First-principles data

beta-trisilicon tetranitride, Rh(i), q = 0, S = 1/2, approximately C1 symmetry; r2SCAN on HSE06 geometries; combined contribution of all nitrogen atoms to the net spin magnetisation 0.15 electrons; combined contribution of all rhodium atoms to the net spin magnetisation 0.87 electrons; combined contribution of all silicon atoms to the net spin magnetisation -0.01 electrons
sinoite (disilicon dinitride oxide), Sc(Si), Q = +1, S = 1, ~C1; PBEsol on HSE06 geometries; combined contribution of all nitrogen atoms to the net spin magnetisation 1.76 electrons; combined contribution of all oxygen atoms to the net spin magnetisation 0.25 electrons; combined contribution of all scandium atoms to the net spin magnetisation -0.01 electrons; combined contribution of all silicon atoms to the net spin magnetisation 0.01 electrons
C-type yttrium(III) oxide, V(Y)-N(O) complex, defect charge +1, S = 1/2, Y position (6 × O, d_avg = 2.28 Å), ~C1 point symmetry; PBEsol on HSE06 geometries; combined contribution of all nitrogen atoms to the net spin magnetisation 0.58 electrons; combined contribution of all oxygen atoms to the net spin magnetisation 0.37 electrons; combined contribution of all yttrium atoms to the net spin magnetisation 0.05 electrons